Computed values

CrV [Cmmm], (010)-oriented surface, film 4.1 angstroms in thickness; r2SCAN; E_vac − EF 4.9 eV
YCo4Sn2Ge4 [I-42m], (001) surface, 12.5 Å film; HSE12s; E_vac − EF 4.9 eV